DFT (LDA) run on YNi2Zn (Pmma), (001) surface, 6.5 Å film finished: WF = 3.68 eV
hybrid DFT (HSE06) run on NaCl-type mercury polonide finished: bulk modulus B_0 = 50 GPa
MACE-MPA-0 (machine-learned potential) run on MgY2HfO6 (P2_1/c, no. 14) (remark: without LO-TO splitting) finished: highest Γ-point phonon frequency = 664 cm-1
TM run on NbNi2Al3 (P4/mmm), (110) surface, 6.0 Å film (remark: doubtful: it includes the strain energy of another functional's geometry) finished: E_surf = 2.19 J m-2
hybrid DFT (HSE06) run on SnPb5SeTe2S3 (Pm, no. 6) finished: average bond length from Te to its 6 closest atoms = 3.198 Å, average bond length from S to its 6 closest atoms = 3.158 Å
LAK run on Ir7In (Fm-3m, no. 225), V_Ir^{0} (next to 12 Ir), 32-atom cell, Ir-rich (remark: doubtful: it includes the strain energy of another functional's geometry) finished: energy of formation = 2.17 eV
hybrid DFT (HSE06) run on infinite-layer SrCuO2 (P4/mmm), Na substituting for Sr, 1 in 8 finished: density of states N(E) averaged over approximately E_F ± 0.4 eV = 0.162 states/eV per atom
hybrid DFT (HSE06) run on MgS (Pmmn), Ca substituting for Mg (site 2 of 2), 1 in 24 finished: energy of substitution = -0.79 eV
DFT (r2SCAN) run on Ni4AgAl5 (P4/mmm), (110) surface, 4.1 Å film finished: average nearest-neighbor distance = 2.472 Å, vertical distance between the film's topmost and bottommost nuclei = 2.304 Å, shortest nearest-neighbor distance = 2.390 Å
PET-OMat-S (machine-learned potential) run on VAgAl2 (P4/mmm, no. 123) finished: elastic stiffness c44 = 41.44 GPa, Poisson's ratio (Hill) = 0.347, polycrystalline longitudinal sound velocity = 5.487 km/s, shear sound speed (polycrystalline) = 2.658 km/s, Θ_D (elastic) = 357.2 K
DFT-PBEsol run on HfMoSi (P-62m, no. 189), (10-10)-oriented surface, 18.2 Å film finished: WF = 4.13 eV
DFT-PBEsol run on Sr6Rh2Ag (P-31m, no. 162) finished: cell volume per atom = 37.1 Å^3/atom